Computed values

Crystal & Space group & Theory & Optical dielectric constant (real part, 633 nm) & Imaginary relative permittivity (2nk) at 633 nm \\
\hline
Nb1 Pd3 & P6$_{3}$/mmc & r2SCAN meta-GGA & 7.4 & 46 \\
Ti$_{3}$SiC$_{2}$ MAX phase & - & r2SCAN meta-GGA & 3.2 & 21 \\
Co1 Ru1 Zr2 & P4/mmm & r2SCAN meta-GGA & 9.8 & 20 \\
Au2 La3 Sc1 & Ibam & r2SCAN meta-GGA & -5.6 & 22 \\
Ge1 Rh5 Ta2 & Pbam & r2SCAN meta-GGA & 20 & 22 \\
As2 Ca1 Rh2 Y1 & P$\bar{3}$m1 & r2SCAN meta-GGA & -0.26 & 7.5 \\
La2 Pd3 Si5 & Ibam & r2SCAN meta-GGA & 2.2 & 18 \\
Cu4 Sc3 Y1 & P4/mmm & r2SCAN meta-GGA & -2.4 & 8.3 \\
EuCd & Pm-3m & r2SCAN meta-GGA & -1.8 & 9.5 \\
Sc1 Zn2 Zr1 & P4/mmm & r2SCAN meta-GGA & 3.7 & 23 \\
Sc2 Ti1 Zn6 & P6/mmm & r2SCAN meta-GGA & -4.4 & 15 \\
Ag3 In4 La2 Zn1 & P$\bar{4}$m2 & r2SCAN meta-GGA & -5.4 & 15 \\
Ga3 Zn7 & P$\bar{1}$ & r2SCAN meta-GGA & -20 & 35 \\
Ca3In2Sn3 & Cmcm & r2SCAN meta-GGA & 1.2 & 28 \\
Au1 Ca2 Zn1 & P2$_{1}$/m & r2SCAN meta-GGA & -10 & 7.2 \\
Pd8 Sb1 Ti2 & C2/m & r2SCAN meta-GGA & 2.7 & 25 \\
Y3CBiN & P-3m1 & r2SCAN meta-GGA & 1.6 & 11 \\
Ir1 Rh2 Y3 & P$\bar{3}$m1 & r2SCAN meta-GGA & -6.5 & 9.5 \\
Ag2 Al3 Y1 & P6/mmm & r2SCAN meta-GGA & 4.6 & 32 \\
Ni1 S2 Se3 Y6 & C2/m & r2SCAN meta-GGA & 1.2 & 6.3 \\
C1 Co2 Mg1 Mn1 & P4/mmm & r2SCAN meta-GGA & 5.3 & 19 \\
Ag2 Al1 La8 & C2/m & r2SCAN meta-GGA & -12 & 22 \\
Ni3 Te4 Ti1 & P$\bar{4}$3m & r2SCAN meta-GGA & 2.4 & 8.3 \\
Ca2 Rh4 Sn3 & Cmce & r2SCAN meta-GGA & -6.2 & 17 \\
C2 S3 Se1 Y6 & C2/m & r2SCAN meta-GGA & 5.2 & 4.1 \\
Al1 Ga3 Ge2 Y3 & P$\bar{6}$2m & r2SCAN meta-GGA & -1.8 & 26 \\
Au3 Ge1 Sb1 & C2/m & r2SCAN meta-GGA & -9.9 & 29 \\
La2RuGa2 & C2/m & r2SCAN meta-GGA & 0.50 & 22 \\
Al1 Zn8 & I4/mmm & r2SCAN meta-GGA & -15 & 35 \\
Ir1 Mg4 Pt2 & R$\bar{3}$m & r2SCAN meta-GGA & -11 & 18 \\
Cu2 In1 La1 Sn1 & P4/nmm & r2SCAN meta-GGA & 0.05 & 15 \\
Y2IrAl8 & P4/mmm & r2SCAN meta-GGA & 1.1 & 24 \\